ordered Zn0.5Cd0.5TiO3 (No. 146), neutral zinc monovacancy, 40-atom supercell, elemental reference states by PBEsol -> formation energy E_f 5.66 eV
titanium arsenide (TiAs) (No. 194), (11-20) slab, 3.6 Å thin film by PBEsol -> density of states within about 0.4 eV of the Fermi energy 0.681 states/eV per atom
intermetallic MgAu2Al (No. 194), (10-10) slab, 3.8 Å thin film by PBE -> mean nearest-neighbor separation 2.688 angstrom, slab thickness between the outermost nuclei 2.638 angstrom, minimum interatomic distance 2.669 angstrom
B1 LiF, (001) slab, 10.0 Å thin film by PBE (remark: doubtful: it includes the strain energy of another functional's geometry) -> specific surface energy 0.25 J/m²; vs expt.: LiF (Fm-3m): surface energy 0.34 J/m² (experimental)
rutile GeO2, antimony substitutional on germanium, doped with 12.5% antimony by PBEsol (remark: doubtful) -> mean dopant–neighbour distance over the 6 closest atoms 2.022 angstrom
ZnSnCTe (I212121), Sb substituting for Sn, under -1% of biaxial strain in the (001) plane ({001} on the underlying tetragonal axes), 25% Sb by PBE -> theoretical electronic gap between occupied and empty levels 0.000 eV
AlGaS2Te (Imm2), Bi substituting for Te (next to 2 Ga), 1 in 6 by AM05 -> total spin moment ms of the cell 0.999 Bohr magnetons, maximum spin magnetic moment on a single atom 0.529 Bohr magnetons
CrVO4-type InVO4 by PBE -> theoretical band gap Eg 2.96 eV
hafnium tin oxide (HfSnO4) (No. 65), (100) slab, 10.2 Å thin film by PW91 -> IP 7.28 eV
Re2SbS2 (No. 11) by MACE-MPA-0 (machine-learned potential) -> V/N 18.5 A^3/atom
ordered Zr0.5Ti0.5Si (No. 26) by SevenNet-0 (machine-learned potential) -> formation energy -0.85 eV atom⁻¹
ordered InSb0.25P0.75 (No. 215), silicon substitutional on antimony, on 1 of 4 sublattice sites by MACE-MPA-0 (machine-learned potential) -> ΔE_sub 0.53 eV
Sn4PbS3Te2 (No. 160), (11-20) slab, 4.3 Å thin film by r2SCAN (remark: doubtful: it includes the strain energy of another functional's geometry) -> specific surface energy 0.12 J/m²
tungsten nitride (WN) (No. 186), gallium substitutional on tungsten, on 1 of 18 sublattice sites by PBEsol -> density of states within about 0.4 eV of the Fermi energy 0.588 states/eV per atom
intermetallic Ta6Mo (No. 12), (001) slab, 14.5 Å thin film by PET-OMAD-S (machine-learned potential) -> specific surface energy 2.95 J/m²
NiSbSe (P213), (001) surface, 9.0 Å film by PBEsol -> density of states within about 0.2 eV of the Fermi energy 0.446 states/eV per atom